compound & symmetry & case & method & remark & overall reaction energy per atom removed [eV] \\
\hline
amorphous HfF4 & - & reaction Hf* + 4 F* + 3 SiCl4(g) → Hf vacancy + HfFCl3(g) + 3 SiFCl3(g) at a top Hf atom (originally bonded to 6 F), 1.39 nm² cell & ωB97M-V//r²SCAN+rVV10 & r2SCAN+rVV10 missed its lab check on which materials etch; one site of one small amorphous model & 2.05 \\
5-coordinated surface site of GaF$_3$ (01-12) & - & reaction Ga* + 3 F* + 2 H(Me2amd)(g) → Ga vacancy + GaF(Me2amd)2(g) + 2 HF(g) (Me2amd = N,N'-dimethylacetamidinate) at a top Ga atom (originally bonded to 5 F), 2.01 nm^2 surface supercell & HSE06-D3(BJ)//r²SCAN+rVV10 & r2SCAN+rVV10 missed its lab check on which materials etch & 3.69 \\
bulk LaF$_3$ crystal & P-3c1 & etch reaction LaF3(s) + 3 H2(g) → LaH3(g) + 3 HF(g) & RPBE//r²SCAN+rVV10 & only r2SCAN+rVV10 has a lab check's verdict & 9.74 \\
CaF$_2$ (111) surface & - & reaction Ca* + 2 F* + 2 Al(CH3)3(g) → Ca vacancy + Ca(CH3)2(g) + 2 AlF(CH3)2(g) at a top Ca atom (originally bonded to 7 F), 1.52 nm^2 surface supercell & rev-vdW-DF2//r²SCAN+rVV10 & r2SCAN+rVV10 missed its lab check on which materials etch & 7.19 \\
fluorinated monoclinic HfO2(-111), with 18.3 F per nm² & - & reaction Hf* + 4 F* + 2 SiCl4(g) → Hf vacancy + HfF2Cl2(g) + 2 SiFCl3(g) at a top Hf atom (originally bonded to already come out onto the surface, 6.3 Å from its site, and has 6 F), in a rebuilt form of the surface, 1.31 nm² cell & RPBE//r²SCAN+rVV10 & r2SCAN+rVV10 missed its lab check on which materials etch; the surface has many rebuilt forms, and lower ones may exist; the surface is metastable, as it has a lower form & 0.55 \\
adatom-bearing Cu(111) & - & reaction Cu* + Hhfac(g) → Cu(hfac)(g) + 0.5 H2(g) at the added Cu atom (originally bonded to 3 Cu), 1.37 nm^2 surface supercell & rev-vdW-DF2//r²SCAN+rVV10 & not checked against measurements & 1.22 \\
β-ZrF$_4$ (100) surface & - & reaction Zr* + 4 F* + H2(g) → Zr vacancy + ZrHF3(g) + HF(g) at a top Zr atom (originally bonded to 6 F), 1.54 nm^2 surface supercell & ωB97M-V//r²SCAN+rVV10 & r2SCAN+rVV10 missed its lab check on which materials etch & 5.60 \\
(110)-oriented α-PdCl$_2$ & - & reaction Pd* + 2 Cl* + NH3(g) → Pd vacancy + PdCl2(NH3)(g) at a top Pd atom (originally bonded to 4 Cl), 1.55 nm^2 surface supercell & r²SCAN+rVV10 & not checked against measurements & 3.56 \\
(11-20)-oriented α-AlF$_3$ & - & reaction Al* + 3 F* + 2 Sn(acac)2(g) → Al vacancy + AlF(acac)2(g) + 2 SnF(acac)(g) at a top Al atom (originally bonded to 5 F), 1.39 nm^2 surface supercell & RPBE//r²SCAN+rVV10 & r2SCAN+rVV10 missed its lab check on which materials etch & 0.59 \\
MnCl$_2$ (10-14) surface & - & reaction Mn* + 2 Cl* + 2 NH3(g) → Mn vacancy + MnCl2(NH3)2(g) at a top Mn atom (originally bonded to 5 Cl), 1.58 nm^2 surface supercell & rev-vdW-DF2//r²SCAN+rVV10 & not checked against measurements & 0.50 \\
amorphous form of HfOF$_2$ & - & reaction Hf* + 4 F* + SiCl4(g) → Hf vacancy + HfF3Cl(g) + SiFCl3(g) at a top Hf atom (originally bonded to 6 F), 1.39 nm^2 surface supercell & RPBE//r²SCAN+rVV10 & r2SCAN+rVV10 missed its lab check on which materials etch; one site of one small amorphous model & 0.51 \\
bulk LiF crystal & Fm-3m & etch reaction LiF(s) + 2 PMe3(g) → LiF(PMe3)2(g) & RPBE//r²SCAN+rVV10 & only r2SCAN+rVV10 has a lab check's verdict & 1.33 \\